Computed values

According to PET-MAD-S 1.6 (machine-learned potential), the RhPt(101) surface [#129] (film 10.2 angstroms in thickness) has a γ_surf of 2.21 J m-2.
According to r2SCAN+SOC, the Sc3Au2CuZn3(10-10) surface [#189] (film 6.1 angstroms in thickness) has a near-Fermi-level density of states (DOS, window half-width ≈ 0.2 eV) of 0.761 states/eV per atom.
According to DFT (r2SCAN), NiNbO4 [#109] has a B0 of 194 GPa.
According to WC, a (100) thin film of ZrAuCu (~8 Å thick, outermost Au replaced by Pt) has a near-Fermi-level density of states (DOS, window half-width ≈ 0.2 eV) of 0.897 states/eV per atom, a spin polarization near the Fermi level of 0.91 % and a maximum atom-resolved spin moment of 0.046 Bohr magnetons.
At the HISS level, the Nb3Ag2(110) surface [#139] (film 9.5 angstroms in thickness) shows a near-Fermi-level density of states (DOS, window half-width ≈ 0.2 eV) of 0.507 states/eV per atom.
According to SOGGA, Sn substituting for Nb (site 2 of 5) in TiNb5Al2C4 [P3m1] (1 in 20) has a near-Fermi-level density of states (DOS, window half-width ≈ 0.4 eV) of 0.351 states/eV per atom.
According to HISS, a neutral Pd-on-Hf antisite (6-fold site) in Hf3Pt2PdZnIn2 [Cm] (27-atom cell) (remark: doubtful: a label or description may not fit the structure that was computed) has a near-Fermi-level density of states (DOS, window half-width ≈ 0.4 eV) of 0.373 states/eV per atom.
At the SevenNet-l3i5 (machine-learned potential) level, MgLaAu2Zn2 [#12] shows a polycrystalline shear modulus in the Voigt-Reuss-Hill approximation of 15.19 GPa, a Young's modulus E in the Hill approximation of 42.67 GPa, an elastic stiffness c11 of 121.1 GPa, an elastic stiffness c12 of 88.89 GPa, an elastic stiffness c13 of 50.21 GPa and an elastic stiffness c33 of 84.65 GPa.
At the r2SCAN-L level, Co2PdCuO [#123] shows a near-Fermi-level density of states (DOS, window half-width ≈ 0.4 eV) of 0.885 states/eV per atom, a spin polarization near the Fermi level of -70.48 % and a maximum atom-resolved spin moment of 1.327 Bohr magnetons.
At the HISS level, the Ba3In2O4S2(101) surface [#139] (film 12.7 angstroms in thickness) shows a calculated lowest direct band-gap energy E_dir of 1.946 eV.
When undoped CuInS2 (chalcopyrite, I-42d) is measured, the band gap is 1.53 eV (300 K). According to hybrid DFT (HSE06), Sb substituting for In (SbIn) in CuAu-type copper indium sulfide (12.5% Sb doping) has a calculated largest gap near EF of 1.352 eV and a calculated electronic gap between occupied and empty levels of 1.352 eV.
At the HSE12 level, the NaLuSe2(11-20) surface [#166] (film 10.0 angstroms in thickness) shows a VBM depth below vacuum of 5.40 eV.
At the DFT-PBEsol level, Nb substituting for Ta in TaIrCo [P63/mmc] (16.7% Nb) shows a near-Fermi-level density of states (DOS, window half-width ≈ 0.4 eV) of 0.675 states/eV per atom.
According to SevenNet-l3i5 (machine-learned potential), Pb substituting for Mg (PbMg) in MgWPt2 [#123] (1 of 8 replaced) has a ΔE_sub of 1.70 eV.
At the DFT (LDA) level, Mg substituting for Ni in delta-Al3Ni2 [P-3m1] (1 in 12) shows a near-Fermi-level density of states (DOS, window half-width ≈ 0.4 eV) of 0.267 states/eV per atom.
At the r2SCAN+SOC level, the (001) surface of Ti4Pd4Zn [I4/mmm] (5.7 Å film) shows a WF of 4.02 eV.
According to r2SCAN+rVV10, In substituting for Ti (InTi) in Ti2MnSe6 [#12] (1 of 6 replaced) has an a of 13.54 Å, a b-axis length of 3.589 Å, a lattice parameter c of 8.670 Å, an average of the 6 shortest interatomic distances from the doping site of 2.701 Å and a volume change per atom of 1.982 %.
According to EAM (force field), Ti2MoFe [#123] has a volume of 15.4 Å³/atom.
According to r2SCAN+SOC, Ti15WSn4C8P4 [#156] has a near-Fermi-level density of states (DOS, window half-width ≈ 0.4 eV) of 0.362 states/eV per atom.
At the hybrid DFT (HSE06) level, BaPbZr2O6 [#225] shows an electron effective mass of 0.37 m_0.
At the BEEF-vdW level, a neutral Al vacancy in SrCa2Al [P4/mmm] (32-atom cell, from the pure elements) (remark: doubtful: it includes the strain energy of another functional's geometry) shows a ΔEf of 0.57 eV.
At the DFT (r2SCAN) level, Ta3V2Ni [#65] shows a volume of 15.2 Å³/atom.
According to MS-B86bl, a (001) thin film of Nb8Pd (parent-cubic {110} orientation, thickness of about 14 Å, with replacement of the outermost niobium by zirconium) has a near-Fermi-level density of states (DOS, window half-width ≈ 0.2 eV) of 1.391 states/eV per atom.
According to DFT-PBEsol, the TiRuFeAl(110) surface [#216] (film 8.4 angstroms in thickness) has an avg. NN distance rNN of 2.492 Å, a film thickness t from the outermost nuclear positions of 6.457 Å and a shortest interatomic distance of 2.450 Å.